{"formula": "Ni2VGa", "sg": "Fm-3m", "case": "neutral Ni vacancy, Ni-rich", "xc": "DFT (r2SCAN)", "unrelaxed defect formation energy [eV]": 1.05, "variation of the total magnetic moment [μB]": 0.0}
{"formula": "Ga16Ru7Sc6", "sg": "Fm-3m, cubic", "case": "neutral V_Sc defect, Sc-rich conditions", "xc": "DFT (r2SCAN)", "unrelaxed defect formation energy [eV]": 2.98, "variation of the total magnetic moment [μB]": 0.0}
{"formula": "ordered W0.5Mo0.5", "sg": "Cmmm, orthorhombic", "case": "neutral V_W defect, W-rich conditions", "xc": "DFT (r2SCAN)", "unrelaxed defect formation energy [eV]": 3.50, "variation of the total magnetic moment [μB]": 0.0}
{"formula": "CdAs", "sg": "Pbca, orthorhombic", "case": "neutral V_As defect, As-rich conditions", "xc": "DFT (r2SCAN)", "unrelaxed defect formation energy [eV]": 2.46}
{"formula": "Mn2SrSb2", "sg": "P-3m1, trigonal", "case": "neutral V_Sr defect, Sr-rich conditions", "xc": "r2SCAN+rVV10", "unrelaxed defect formation energy [eV]": 3.64, "variation of the total magnetic moment [μB]": 0.0}
{"formula": "Re3Cs3S4I4", "sg": "Fm-3m, cubic", "case": "neutral V_Re defect, Re-rich conditions", "xc": "r2SCAN+rVV10", "unrelaxed defect formation energy [eV]": 4.77, "variation of the total magnetic moment [μB]": 1}
{"formula": "hollandite Ru6BaO12", "sg": "P4/n, tetragonal", "case": "neutral V_Ru defect, 8g site at (0.08, 0.6, 0.25), under Ru-rich conditions", "xc": "DFT (r2SCAN)", "unrelaxed defect formation energy [eV]": 4.24, "variation of the total magnetic moment [μB]": 2}
{"formula": "kyanite (Al2SiO5)", "sg": "P-1", "case": "neutral Al vacancy, site 2i at 0.04 0.32 0.3, Al-rich", "xc": "DFT (r2SCAN)", "unrelaxed defect formation energy [eV]": 14.07, "variation of the total magnetic moment [μB]": 3}
{"formula": "Ce2N2Se", "sg": "P-3m1, trigonal", "case": "neutral V_Se defect, Se-rich conditions", "xc": "DFT (r2SCAN)", "unrelaxed defect formation energy [eV]": 3.63}
{"formula": "wurtzite-stannite MnCu2SiSe4", "case": "neutral V_Mn defect, Mn-rich conditions", "xc": "DFT (r2SCAN)", "unrelaxed defect formation energy [eV]": 2.22}
{"formula": "Sn2IrCa", "sg": "Cmcm, orthorhombic", "case": "neutral V_Ca defect, Ca-rich conditions", "xc": "DFT (r2SCAN)", "unrelaxed defect formation energy [eV]": 2.92, "variation of the total magnetic moment [μB]": 0.0}
{"formula": "Ge4Te3Se", "sg": "R3m", "case": "neutral Ge vacancy, site 9b at 0.16 0.84 0.33, Ge-rich", "xc": "r2SCAN+rVV10", "unrelaxed defect formation energy [eV]": 0.32, "variation of the total magnetic moment [μB]": 0.0}
{"formula": "NiPS3", "sg": "C2/m, monoclinic", "case": "neutral V_Ni defect, Ni-rich conditions", "xc": "r2SCAN+rVV10", "unrelaxed defect formation energy [eV]": 2.96, "variation of the total magnetic moment [μB]": 0.0}
{"formula": "monoclinic WY2O6", "case": "neutral V_Y defect, 4g site at (0.3, 0.31, 0.92), under Y-rich conditions", "xc": "DFT (r2SCAN)", "unrelaxed defect formation energy [eV]": 15.97, "variation of the total magnetic moment [μB]": 1}
{"formula": "AlGaAg2O4", "sg": "P-3m1, trigonal", "case": "neutral V_Ga defect, Ga-rich conditions", "xc": "DFT (r2SCAN)", "unrelaxed defect formation energy [eV]": 9.72, "variation of the total magnetic moment [μB]": 3}
{"formula": "TiCoP", "sg": "Pnma", "case": "neutral Ti vacancy, Ti-rich", "xc": "DFT (r2SCAN)", "unrelaxed defect formation energy [eV]": 3.65}